DFT results

When PbBrCl (lead bromide chloride) (Pnma) is calculated with strained cells' levels (r²SCAN, without spin-orbit coupling), the hole deformation potential is 1.2 eV. When FeCu2Na3O6 (C2/m) is calculated with r²SCAN+U, the volume is 10.8 Å3/atom. When La3RuAg (Cmcm) is calculated with r²SCAN+rVV10, the net magnetization is 0.00 Bohr magnetons per atom. We ran HSE06 on LiNbO3-type lithium metatantalate (temperature: 300) and found that its κ_L,c (300 K, BTE, HSE06) is 7.25 W/(m K). As measured, LiTaO3 (R3c) has a thermal conductivity of 4.4 W/(m K) (298 K). When Zn(C2H5N5)(CO3) (Pna21) is calculated with r²SCAN+rVV10, the formation energy from the elements is -0.55 eV/atom. We ran r2SCAN on Fe3Ce4B6 (R-3m) and found that its calculated energy band gap is 0.00 eV. We ran r²SCAN+rVV10 on Sc3YS6(10-1) surface (P21/m) and found that its specific surface energy is 0.90 J m⁻². We ran r²SCAN+rVV10 on SnKAs (P63mc) and found that its G is 20 GPa and its Young's modulus is 49 GPa. When TaCoB2 (Pnma) is calculated with r2SCAN, the net magnetization is 0.00 Bohr magnetons per atom. We ran r2SCAN on Al2CdAu5 (Immm) and found that its √⟨v_F²⟩ is 10.52 10⁵ m/s, its ω_p (E ∥ a) is 6.91 eV, its plasma frequency along the b axis is 7.05 eV and its plasma energy along the c direction is 6.35 eV. When Cu2CaO4 (I41/a) is calculated with r²SCAN+rVV10, the a-axis lattice thermal conductivity at 300 K (r2SCAN, phonon BTE) is 17.04 W/(m K), the b-axis κ_l at T = 300 K obtained by solving the BTE with the r²SCAN functional is 17.04 W/(m K), the κ_L,c(300 K) from DFT (r2SCAN) + phonon BTE is 22.09 W/(m K), the phonon MFP at 50% of cumulative κ_L at 300 K from the Boltzmann transport equation with r2SCAN is 64.9 nm, the κ_L (avg., isotopically pure, 300 K, r2SCAN-BTE) is 18.97 W/(m K) and the four-phonon contribution to the total scattering rate of heat-carrying phonons at 300 K (BTE, r2SCAN) is 3.4 %. When CaTeO4 (calcium tellurate) (Pbcn) is calculated with G0W0 with spin-orbit coupling, the calculated energy band gap is 5.41 eV. We ran r²SCAN+rVV10 on MgIn2Te4 (magnesium indium telluride) (I-4) and found that its largest eigenvalue of κ_lat (r2SCAN, phonon BTE, T = 300 K) is 3.17 W/(m K). We ran Boltzmann equation in r²SCAN on chalcopyrite silver gallium diselenide and found that its coherence fraction κ_C/(κ_P + κ_C) at 300 K from r2SCAN BTE calculations is 14.98 %, its ratio of largest to smallest principal lattice thermal conductivity at 300 K from the phonon Boltzmann equation at the r²SCAN level is 1.17, its lattice thermal conductivity along the least conductive direction at 300 K (BTE, r2SCAN) is 0.74 W/(m K), its mean ratio of phonon line width to phonon frequency at 300 K (DFT-BTE, r2SCAN) is 5.07 % and its Tr(κ_L)/3 at 300 K from DFT (r2SCAN) and the Boltzmann transport equation is 0.82 W/(m K). Measurements on AgGaSe2 (I-42d) find a thermal conductivity of 1 W/(m K) (chalcopyrite). We ran r²SCAN+rVV10 on Ho3PbTe2 (Immm) and found that its G is 39 GPa and its Young's modulus is 98 GPa. When ordered ZnTe0.5S0.5 (Cm) is calculated with r2SCAN, the a-axis lattice thermal conductivity at 300 K (r2SCAN, phonon BTE) is 10.27 W/(m K), the b-axis κ_l at T = 300 K obtained by solving the BTE with the r²SCAN functional is 12.24 W/(m K), the κ_L,c(300 K) from DFT (r2SCAN) + phonon BTE is 10.40 W/(m K), the phonon MFP at 50% of cumulative κ_L at 300 K from the Boltzmann transport equation with r2SCAN is 165.5 nm, the κ_L (avg., isotopically pure, 300 K, r2SCAN-BTE) is 11.42 W/(m K) and the four-phonon contribution to the total scattering rate of heat-carrying phonons at 300 K (BTE, r2SCAN) is 15.1 %.